First-principles data

[PET-OMat-S (machine-learned potential)] BaAuCu in P-6m2, neutral Au-on-Cu antisite, 24-atom cell, from the pure elements: defect formation energy = -0.96 eV
[HSE06 hybrid DFT] Ga2Co4Ca3 in C2/m, (110)-oriented surface, t_film = 7.6 Å: E_vac − EF = 3.22 eV
[HSE06 hybrid DFT] scandium orthoaluminate perovskite in Pnma, cobalt substitutional on aluminum (CoAl), substitution level 1/8: theoretical largest eigenvalue gap in the neighborhood of the Fermi level = 4.874 eV, theoretical energy gap between occupied and unoccupied states = 4.874 eV
[DFT (PBEsol)] La2Y2Ge2O in I4/mmm, Cl substituting for O, 1 in 5: substitutional energy = 4.48 eV
[r2SCAN meta-GGA] Ga2AgNaS4 in I-4, neutral vacancy on the gallium sublattice (VGa) (site 2 of 2), calculated in a cell of 32 atoms: total spin moment per cell = 2.998 Bohr magnetons, maximum atom-resolved spin moment = 0.234 Bohr magnetons
[r2SCAN meta-GGA] MgCu2SiS4 in Pmn21, Sb substituting for Si, 1 in 4: a = 7.596 Å, cell length b = 6.486 Å, cell parameter along the c axis = 6.254 Å, average bond length at the dopant site (4 nearest neighbors) = 2.514 Å, relative change in volume per atom = 3.349 %
[PET-OMat-S (machine-learned potential)] NbPt2Pd6 in C2/m: formation energy = -0.32 eV atom⁻¹
[DFT (PBEsol)] CuRu3Y2 in R-3m, neutral antisite copper on the ruthenium sublattice (CuRu), calculated in a cell of 24 atoms: density of states within about 0.4 eV of the Fermi energy = 0.888 states/eV per atom
[r2SCAN+SOC] HfNi2Si2 in I4/mmm, Ag substituting for Hf, 1 in 5: substitutional energy = 3.74 eV
[DFT (PBEsol)] Ni5Pd2Pt in Pmm2, neutral vacancy on the platinum sublattice (VPt), 32-atom cell, chemical potentials of the pure elements: defect formation energy = 2.00 eV
[HSE06 hybrid DFT] Bi2SSe2 in Pnma, (001) surface, 17.3 Å film: mean distance to the closest neighbouring atom = 2.698 Å, height difference between the highest and lowest nuclei in the film = 15.78 Å, shortest nearest-neighbor distance = 2.547 Å
[HSEsol] Zn4Pd5Ta in P4/mmm, (110)-oriented surface, t_film = 8.0 Å: E_vac − EF = 4.45 eV
[PET-OMat-S (machine-learned potential)] Y5La3Ge3Se5 in Cm: transverse elastic wave velocity in the polycrystal = 2.549 km/s, Debye temperature from elastic constants = 281.9 K
[DFT (PBEsol)] Sc8GeAs5 in I-4, lutetium substitutional on scandium (LuSc) (site 2 of 2), substitution level 1/16: substitutional energy = 0.19 eV
[r2SCAN+rVV10] Sn4S2OSe3Te2 in Pm: V/N = 25.5 Å^3/atom
[r2SCAN meta-GGA] CuNi4Pt5 in P4/mmm, (110)-oriented surface, t_film = 5.7 Å: density of states within about 0.2 eV of the Fermi energy = 0.962 states/eV per atom, spin polarization around the Fermi energy = -58.19 %, maximum atom-resolved spin moment = 1.153 Bohr magnetons